First-principles data

Task: estimate the WC result for the (101) surface plane of Ca2LaZn3 (No. 123) (film thickness 10.3 Å).
Answer: calculated band gap 0.00 eV

Q: What does HSE06 give for HfTaNb2C4 (No. 160)?
A: The density of electronic states g(E) within roughly 0.4 eV on either side of the Fermi level is 0.252 states/eV per atom.

Q: What does r2SCAN+rVV10 give for Rh substituting for Co in AuCoS2 (P63/mmc) (1 in 8)?
A: The substitution energy is 0.01 eV.

Q: What does r²SCAN give for the point defect Sb_Nb in Na2NbF6 (No. 136) (1-in-4 replacement)?
A: The a-axis lattice constant is 5.081 Å, the c lattice constant is 10.24 Å, the average of the 6 shortest interatomic distances from the doping site is 2.200 Å and the relative change in mean atomic volume is 3.146 %.

Task: estimate the PET-OMat-S (machine-learned potential) result for RbKPtTe2 (Imm2).
Answer: atomic volume 35.1 Å³ per atom

Task: estimate the GGA-PBEsol result for La2Co3RhPt6 (No. 12) (remark: not the ground state).
Answer: ΔH_f -0.50 eV per atom

Task: estimate the r²SCAN result for the point defect Al_Si in CaMnRuSi2 (No. 119) (1-in-10 replacement).
Answer: a-axis lattice constant 4.013 Å, c lattice constant 10.51 Å, average of the 5 shortest interatomic distances from the doping site 2.507 Å and relative change in mean atomic volume 1.232 %

Task: estimate the HSE12s result for the point defect Zr_La (15-fold site) in La3AlO (No. 63) (1-in-18 replacement).
Answer: density of electronic states g(E) within roughly 0.4 eV on either side of the Fermi level 0.669 states/eV per atom

Task: estimate the MACE-MPA-0 (machine-learned potential) result for the neutral point defect Va_Ba in BaCaCdSb2 (No. 36) (30-atom supercell, referenced to the pure elements).
Answer: defect formation energy 3.12 eV

Task: estimate the HSE06 result for BaLaAsSe (No. 160).
Answer: a-axis lattice constant 4.496 Å, c lattice constant 22.57 Å, density ρ 5.422 g/cc, avg. NN distance r_NN 3.134 Å and mean nearest-neighbour (NN) distance of arsenic for a coordination number of 6 3.170 Å

Task: estimate the GGA-PBEsol result for the (111) surface plane of Co3Ni (No. 221) (film thickness 6.0 Å).
Answer: highest spin magnetic moment among all atomic sites 1.795 Bohr magnetons

Q: What does HSE06 give for the point defect Si_C (next to 3 Ta and 3 V) in HfTaVC2 (No. 160) (1-in-14 replacement) (remark: doubtful: the average over energy may be far from the value at the Fermi level itself, and can even change the other way)?
A: The density of electronic states g(E) within roughly 0.4 eV on either side of the Fermi level is 0.363 states/eV per atom.

Q: What does r2SCAN+rVV10 give for Rb2Sc2Bi2Se (No. 139)?
A: The density of electronic states g(E) within roughly 0.4 eV on either side of the Fermi level is 0.249 states/eV per atom.

Task: estimate the GGA-PBEsol result for the point defect Au_Pt (site 1 of 4) in Pt7In3 (No. 2) (1-in-21 replacement).
Answer: substitution energy 0.33 eV

Task: estimate the r²SCAN result for the (100) surface plane of Sc4FeCo3 (No. 139) (film thickness 6.5 Å) (remark: doubtful).
Answer: near-E_F spin polarization -28.14 %

Q: What does r2SCAN+rVV10 give for the point defect Pb_Ag in AgNCO (No. 11) (1-in-8 replacement)?
A: The substitution energy is 0.35 eV.